Q: What does HSE06 give for BaC4O4(100) surface (space group No. 140) (top layer 2 O, then 2 C, from the bulk band edges)?
A: The ionization potential is 6.25 eV.

Task: estimate the HSE06 result for the (001) surface of Sr2SnO4 (space group Cmce) (ending in half a plane of O over O, from the bulk band edges).
Answer: ionization potential 7.06 eV

Q: What does r2SCAN+U give for a (100)-oriented surface of Ba2FeTaO6 (barium iron tantalum oxide) (space group No. 225) (top layer FeTaO4, then Ba2O2, from the bulk band edges)?
A: The ionization potential is 6.76 eV.

Q: What does HSE06 give for As4Se2S3(010) surface (space group No. 15) (top layer S, then Se2S2, from the bulk band edges)?
A: The ionization potential is 5.38 eV.

Q: What does HSE06 give for a (010)-oriented surface of natrolite (Na2Al2Si3O10·2H2O) (top layer H, then AlO, from the bulk band edges)?
A: The ionization potential is 8.56 eV.

Q: What does r2SCAN give for Sr3LiSbO6(11-20) surface (space group No. 167) (top layer 2 Sr, then 2 O, from the bulk band edges)?
A: The ionization potential is 3.90 eV.

Task: estimate the HSE06 result for the (100) surface of Ba2In2O5 (space group Pmm2) (ending in In2O3 over Ba2O2, from the bulk band edges).
Answer: ionization potential 5.45 eV

Q: What does HSE06 give for beta-Mg2P2O7(11-1) surface (top layer half a plane of O, then half a plane of O and P, from the bulk band edges)?
A: The ionization potential is 10.14 eV.